At the GGA-PBEsol level, NaMgCuF6 [No. 149] shows a magnetic moment per atom of 0.2 μB per atom.